DFT (LDA) run on tetragonal ScAlN2 in I41/amd, at 9 GPa (remark: doubtful: it includes the strain energy of another functional's geometry) finished: enthalpy relative to the P4/mmm structure = -57.02 meV/atom
PET-OMat-S (machine-learned potential) run on cubic Pb2ZrTiO6 in Fm-3m, at 2.5 GPa finished: enthalpy relative to the P4/mmm structure = -17.72 meV/atom